Computed values

Crystal; Symmetry; Functional; Volume [Å3/atom]
La2O; P4/mmm; GGA-PBEsol; 22.0
La3P2; R-3m; r²SCAN; 32.6